First-principles data

compound  space group  measured  functional  result
C1 Nb6 Ta1  #8  -  r²SCAN+rVV10  crystal density 9.46 g/cc; energy above the convex hull of competing phases 56 meV atom⁻¹; cohesion energy 7.28 eV per atom; total DOS at the Fermi energy 0.84 per eV per atom
Ca1 Cl2 Cu3 H6 O6  #5  -  r²SCAN+rVV10  crystal density 3.35 g/cc; energy above the convex hull of competing phases 13 meV atom⁻¹; cohesion energy 3.96 eV per atom
KSbSeS  Cc  -  r²SCAN+rVV10  crystal density 3.62 g/cc; energy above the convex hull of competing phases 17 meV atom⁻¹; cohesion energy 3.20 eV per atom
As2 Ca1 Pt4  #136  -  r²SCAN  crystal density 13.16 g/cc; cohesion energy 4.97 eV per atom; total DOS at the Fermi energy 0.38 per eV per atom
CaCoSiO4  Pnma  -  r²SCAN  crystal density 3.72 g/cc; energy above the convex hull of competing phases 30 meV atom⁻¹; cohesion energy 5.91 eV per atom
Ni1 S1 Te1  #4  -  r²SCAN+rVV10  crystal density 6.05 g/cc; energy above the convex hull of competing phases 121 meV atom⁻¹; cohesion energy 3.73 eV per atom
CsNiBr₃ (cesium nickel bromide)  #194  -  r²SCAN  crystal density 4.60 g/cc; energy above the convex hull of competing phases -43 meV atom⁻¹; cohesion energy 3.15 eV per atom
YCr3Ti4O12  Im-3  -  r²SCAN+U  crystal density 4.96 g/cc; total DOS at the Fermi energy 0.153 per eV per atom
Si  Ibam  Si (diamond, Fd-3m): cohesive energy = 4.66 eV per atom (0 K); Si (phase not stated): density = 2.33 g/cm³ (p+ diffused layer)  PBE  crystal density 2.55 g/cc; energy above the convex hull of competing phases 203 meV atom⁻¹; cohesion energy 4.36 eV per atom; total DOS at the Fermi energy 0.02 per eV per atom
tetragonal thorium diarsenide  -  -  r²SCAN  crystal density 8.73 g/cc; energy above the convex hull of competing phases 15 meV atom⁻¹; cohesion energy 5.10 eV per atom; total DOS at the Fermi energy 0.30 per eV per atom
CrBr₂ (chromium(II) bromide)  #14  CrBr2 (C2/m): cohesive energy = 3.18 eV per atom (heats of formation); CrBr2 (monoclinic, C2/m): density = 4.37 g/cm³ (from X-ray cell)  r²SCAN+rVV10  crystal density 4.49 g/cc; cohesion energy 3.21 eV per atom
Ce1 Fe4 Pd11  #12  -  PBE  crystal density 10.35 g/cc; energy above the convex hull of competing phases 33 meV atom⁻¹; cohesion energy 4.29 eV per atom; total DOS at the Fermi energy 0.65 per eV per atom